Simulation summary

formula; symmetry; system; method; remark; result
Se-site Ni in free-standing InSe single layer; -; -; r2SCAN+rVV10; "the same atoms are lower as another defect; such values missed their lab check"; "transition level above valence band (+1/0) -0.04 eV; transition level below conduction band (+1/0) 2.12 eV; transition level relative to the vacuum level (+1/0) -6.31 eV; transition level above valence band (0/-1) 2.05 eV; transition level below conduction band (0/-1) 0.02 eV; transition level relative to the vacuum level (0/-1) -4.22 eV"
SiOCH modeled as methylated amorphous SiO₂ with 2.8 Si-CH₃ and 1.4 OH groups per nm², following O-H* + MoF₆ → O-MoF₅* + HF; -; reaction MoF5* + H2 → MoHF4* + HF, 1.45 nm² surface unit cell, gas-phase pressure of 10 Pa; transition-state theory on optB88-vdW//r2SCAN+rVV10; "not checked against measurements; one patch of a glass that a learned potential made; the slab may have a lower form"; "log10 of the net rate per site in s⁻¹, ignoring competing reactions (150 °C) -17.1; log10 of the net rate per site in s⁻¹, ignoring competing reactions (250 °C) -13.4; log10 of the net rate per site in s⁻¹, ignoring competing reactions (350 °C) -10.9; log10 of the net rate per site in s⁻¹, ignoring competing reactions (450 °C) -9.1"
monoclinic HfO₂; P2₁/c, #14; fluorine substituting for oxygen, oxygen site having 3 hafnium neighbours, mean distance 2.08 Å, excess of spin-up over spin-down worth 0 μB at charge +1 and 1 μB at charge 0; HSE06 + one-dimensional multiphonon theory; "from an extrapolated curve; near or past the s-wave limit, so it only shows fast capture; such values missed their lab check badly, and real capture can be far faster"; "direct multiphonon capture cross-section at 300 K (electron capture at charge +1) 3.4e-14 cm²; direct multiphonon capture cross-section at 150 K (electron capture at charge +1) 1.7e-14 cm²; direct multiphonon capture cross-section at 450 K (electron capture at charge +1) 4.9e-14 cm²; direct multiphonon capture coefficient at 300 K (electron capture at charge +1) 3.2e-07 cm³/s; activation energy of the capture cross-section near 300 K (electron capture at charge +1) 0.03 eV"
Si; -; nitrogen interstitial, total spin moment of 0 μB in the +1 charge state and 1 μB in the 0 charge state; HSE06 hybrid DFT; "other motions may carry the capture; such barriers missed their lab check, and real ones can be far lower"; Marcus capture barrier (electron capture at charge +1) 0.48 eV
Pca2_1 Hf₀.₅Zr₀.₅O₂:(La,Ge) with 6.25% La and 3.12% Ge on the cation sublattice and 1.56% charge-compensating V_O on the O sublattice; -; no applied stress, one quasirandom Zr₁₅Hf₁₄La₂GeO₆₃ supercell, lowest-energy route found for polarity inversion of 32 f.u., path unconstrained; r2SCAN+rVV10; not checked against measurements; switching barrier 22.0 meV per formula unit
gaseous AlMe(acac); -; name: (acetylacetonato)(methyl)aluminium; ωB97M-V without VV10//ωB97X-D3(BJ); not checked against measurements; mean static electronic polarizability 18.7 Å³
nitrogen-on-oxygen substitutional defect in amorphous indium-gallium-zinc oxide (In:Ga:Zn molar ratio of 2:1:2); -; Fermi level at the conduction band edge, reference states ½N₂ and ½O₂, oxygen site with original nearest neighbors Ga (1.90 Å) and In (2.04, 2.11 Å); HISS; "a learned potential made the glass; not checked against measurements, and a related check on crystals missed; one site in one model"; "formation energy (charge +1) 6.02 eV; formation energy (charge -1) 3.25 eV"
clean TiN(100); -; full inhibitor layer of CF3COOH (bound by CF3COOH → C2O2F3* + ½ H2), 1.78 nm² periodic slab, molecular surface concentration 5.6 nm⁻²; optB88-vdW//r2SCAN+rVV10; r2SCAN+rVV10 missed its lab check on layers' densities and losses; "mean reaction energy per molecule -2.51 eV; reaction energy of putting back the most weakly held molecule -2.25 eV"
hydroxylated wurtzite ZnO(0001), with 5.6 bridging OH per nm²; -; reaction O-H* + SnI4 → O-SnI3* + HI (first ligand exchange), 1.08 nm² cell; r2SCAN+rVV10; "this method missed its lab check on barriers; the polar slab has an unscreened field"; "activation barrier (from an intermediate) 2.43 eV; transition-state energy (relative to the separated reactants) -1.09 eV; reverse barrier (from an intermediate) 0.96 eV; overall barrier (largest rise from any state to a later one, desorption included) 2.44 eV"
missing oxygen atom in amorphous In-Ga-Zn oxide with In, Ga and Zn in the atomic ratio 3:2:1; -; -; HSE06 + transition-state theory with r2SCAN prefactors; "a learned potential made the glass; not checked against measurements"; standard deviation over samples of the activation energy of the defect's diffusivity (charge +2, 100 to 400 °C) 0.18 eV
cubic BAs; F4̄3m, #216; Fᵢ diffusion, path: the lowest for long-range travel, charge -1; r2SCAN meta-GGA; "a rival form or path lies close; not checked against measurements"; "lowest principal value of the saddle's elastic dipole less the ground state's orientation average (positive if it expands the crystal) -11.0 eV; middle principal value of the saddle's elastic dipole less the ground state's orientation average (positive if it expands the crystal) 0.0 eV; highest principal value of the saddle's elastic dipole less the ground state's orientation average (positive if it expands the crystal) 20.2 eV"
*CHCHC(C)O + *O → *CCHC(C)O + *OH on Mo(321); -; -; rev-vdW-DF2; not checked against measurements; reaction energy (each species adsorbed separately) 0.45 eV
amorphous mixed oxide of indium, gallium and zinc in the atomic proportions 10:1:1; -; "O atom (bonded to 3 In; 2.78 Å from the defect) at interstitial H (charge -1; as H on metal; nearest metals In at 1.8 Å, In at 1.8 Å, In at 3.2 Å, In at 3.3 Å and In at 3.5 Å)"; r2SCAN meta-GGA; "not checked against measurements; a learned potential made the glass; usually not the lowest form at this charge; includes a lasting rearrangement of the glass; without the cell's charged background, about 0.2 eV higher per unit of positive charge; with the core hole its sign may differ"; "initial-state O 1s binding-energy shift (relative to its element's mean in the defect-free film) -0.73 eV; initial-state O 1s binding-energy shift (relative to the same atom without the defect) -0.50 eV"
gas-phase dissociative electron attachment e⁻ + tBuNH2 → (CH3)2CNH2 + CH3⁻; -; parent molecule: tert-butylamine; r2SCAN-D4//ωB97X-D3(BJ); not checked against measurements; thermochemical threshold energy at 0 K 3.16 eV
PF₂* → PF* + F* on the Al-terminated RuAl(100) surface; -; -; r2SCAN+rVV10//rev-vdW-DF2; "the same calculation in rev-vdW-DF2 missed its lab check; further bonds break past the saddle"; activation barrier from the adsorbed reactant 0.20 eV
amorphous InGaZnO₄; -; "O atom (bonded to 2 In and 1 Ga; 2.85 Å from the defect) at interstitial H (charge -1; as H on metal; nearest metals In at 1.9 Å, In at 2.2 Å, Ga at 2.6 Å, Ga at 2.6 Å and Zn at 2.8 Å)"; r2SCAN meta-GGA; "such values missed their lab check; a learned potential made the glass; usually not the lowest form at this charge"; "quadrupole coupling C_Q of ¹⁷O 5.00 MHz; field-gradient asymmetry η 0.18"